Simulation summary

Task: estimate the AM05 result for a (0 0 1) slab of tetragonal rubidium perrhenate [I41/a] (film 16.2 angstroms in thickness).
Answer: IP 7.3 eV